trigonal Cs2KSb2Cl9 (P-3m1); r2SCAN+rVV10; quadrupole coupling size (K): 0.025 MHz; highest NQR line (K): 0.013 MHz; field gradient Vzz (Sb): -4.66 ×10²¹ V/m²; field gradient's asymmetry (Sb): 0.00; quadrupole coupling size (Sb): 61.2 MHz; highest NQR line (Sb): 18.4 MHz
tetragonal BaCa2SbAs (P4mm); r2SCAN+rVV10; mean electron effective mass: 0.53 m_e
Ta3MnRu2 (Cmmm); r²SCAN; net magnetic moment: 0.13 μB/atom
fcc potassium; r²SCAN (remark: metallic, and in good metals electrons carry most of the heat); bulk over shear modulus: 2.98; longitudinal sound speed: 2.43 km/s; transverse sound speed: 1.17 km/s; mean sound speed: 1.32 km/s; Debye temperature: 92 K; minimum lattice thermal conductivity: 0.15 W/(m K); vs experiment: K (Im-3m): longitudinal speed of sound = 2.275 km/s (298 K, quasi-isotropic), Debye temperature = 99 K (average value); K (bcc, Im-3m): transverse speed of sound = 1230 m/s, or 1.23 km/s
tetragonal Li4RhIrGa2 (P-4m2); r²SCAN; electrons per atom (filled shells, Rh 4d): 8.7; band centre from the Fermi level (filled shells, Rh 4d): -2.13 eV; electrons per atom (filled shells, Ir 5d): 8.3; band centre from the Fermi level (filled shells, Ir 5d): -2.36 eV; electrons per atom (filled shells, Ga 4s): 1.3; band centre from the Fermi level (filled shells, Ga 4s): -6.86 eV
SrCa4Ag2 (P21/m); r²SCAN; mean Bader basin volume (Sr): 27.5 Å³; mean Bader basin volume (Ca): 23.0 Å³; mean Bader basin volume (Ag): 60.9 Å³
low-temperature libethenite (copper hydroxyphosphate); r²SCAN; mean electron effective mass: 11.00 m_e
MgGe(PO4)2 (C2/m); r²SCAN; field gradient Vzz (Mg): -3.40 ×10²¹ V/m²; field gradient's asymmetry (Mg): 0.39; quadrupole coupling size (Mg): 16.3 MHz; highest NQR line (Mg): 4.77 MHz; field gradient Vzz (Ge): -6.66 ×10²¹ V/m²; field gradient's asymmetry (Ge): 0.18
BaNi3Cu2 (P6/mmm); r²SCAN; unscreened plasma energy of free electrons: 3.02 eV; least unscreened plasma energy over polarisations: 2.65 eV; lowest plasmon: 7.38 eV; plasmonic quality −ε1/ε2 at 633 nm: 0.03; sunlight absorbed by an opaque piece: 43 %; daylight through a 10 nm film: 24 %
monoclinic Nb2Co4Zn3 (C2/m); r²SCAN; nearest neighbours (Co–Co): 2.46 Å; nearest neighbours (Co–Zn): 2.50 Å; nearest neighbours (Nb–Co): 2.52 Å
hexagonal Pd6Ge2Sb (P-62m); r²SCAN; permittivity at 633 nm (ε1): -2.1; permittivity at 633 nm (ε2): 23
tetragonal Mg4NiPt3 (I4/mmm); r²SCAN; mean Bader charge (Mg): 1.61 e; mean Bader charge (Ni): -0.83 e; mean Bader charge (Pt): -1.88 e